We ran r2SCAN+U on Ag7CrF12 in #148 and found that its saturation magnetization is 0.040 T and its spin polarization at the Fermi level is 100 %. When Mg2FePtO6 in #146 is calculated with r2SCAN+U, the saturation magnetization is 0.45 T and the spin polarization at the Fermi level is 100 %. We ran r2SCAN+rVV10 on K2YPuSe4 in #10 and found that its saturation magnetization is 0.25 T. When Ba12AgAu6 in #204 is calculated with r2SCAN, the saturation magnetization is 0.009 T and the spin polarization at the Fermi level is 8 %. We ran r2SCAN on La4CuIn3 in #123 and found that its saturation magnetization is 0.010 T and its spin polarization at the Fermi level is 12 %. When MoFe2Ni in #119 is calculated with r2SCAN, the saturation magnetization is 0.88 T and the spin polarization at the Fermi level is -9 %. We ran r2SCAN+U on Cr4OF11 in #1 and found that its saturation magnetization is 0.70 T. When SrNi6As2 in P4/mmm is calculated with r2SCAN, the saturation magnetization is 0.18 T and the spin polarization at the Fermi level is -23 %. We ran r2SCAN on NbNi2Rh6 in #12 and found that its saturation magnetization is 0.19 T and its spin polarization at the Fermi level is -11 %. We ran r2SCAN+rVV10 on Na2LiNpI6 in #146 and found that its saturation magnetization is 0.13 T. We ran r2SCAN on Ag2CuP4O12 in C2/c and found that its saturation magnetization is 0.048 T. We ran r2SCAN on Y13Ag2 in #2 and found that its saturation magnetization is 0.083 T and its spin polarization at the Fermi level is 15 %. We ran r2SCAN+rVV10 on TlEuBr3 in #63 and found that its saturation magnetization is 0.48 T. When Sc6NiRu2 in Fmmm is calculated with r2SCAN, the saturation magnetization is 0.12 T and the spin polarization at the Fermi level is 48 %. When Hf2Ni9Zn in #123 is calculated with r2SCAN, the saturation magnetization is 0.10 T and the spin polarization at the Fermi level is -68 %. We ran r2SCAN+U on Cs2TlPu3O12 in #12 and found that its saturation magnetization is 0.18 T. When Y3Fe2 in #127 is calculated with r2SCAN, the saturation magnetization is 0.30 T and the spin polarization at the Fermi level is -57 %. We ran r2SCAN+rVV10 on C9H18Cu2N7 in #2 and found that its saturation magnetization is 0.036 T. We ran r2SCAN+U on cobalt hureaulite (Co5(HPO4)2(PO4)2·4H2O) and found that its saturation magnetization is 0.098 T. When C2H10CeCl3O3 in #2 is calculated with r2SCAN+rVV10, the saturation magnetization is 0.052 T. We ran r2SCAN on MnRhSi in #62 and found that its saturation magnetization is 1.07 T and its spin polarization at the Fermi level is -7 %. When ScUF6 in #225 is calculated with r2SCAN+U, the saturation magnetization is 0.21 T. When Cs3Pu2Cl8 in #2 is calculated with r2SCAN+U, the saturation magnetization is 0.25 T. When Fe5NiPt4 in Pmmm is calculated with r2SCAN, the saturation magnetization is 1.56 T and the spin polarization at the Fermi level is -59 %. When Ba6Ag2Al in #71 is calculated with r2SCAN, the saturation magnetization is 0.001 T and the spin polarization at the Fermi level is -18 %. When Y5Pd2Au in I4/mcm is calculated with r2SCAN, the saturation magnetization is 0.038 T and the spin polarization at the Fermi level is 3 %. We ran r2SCAN on TaMoNi14 in #123 and found that its saturation magnetization is 0.26 T and its spin polarization at the Fermi level is -78 %. When Rb2Cu3CrF12 in #12 is calculated with r2SCAN+U, the saturation magnetization is 0.13 T. When Na4Cd3PuO8 in #166 is calculated with r2SCAN, the saturation magnetization is 0.11 T. When RhPd14Cu in #38 is calculated with r2SCAN, the saturation magnetization is 0.34 T and the spin polarization at the Fermi level is -65 %. When Sr8NiMn2N8 in #12 is calculated with r2SCAN, the saturation magnetization is 0.065 T and the spin polarization at the Fermi level is 100 %. We ran r2SCAN+U+rVV10 on MoIBr3 in C2/m and found that its saturation magnetization is 0.15 T and its spin polarization at the Fermi level is 100 %.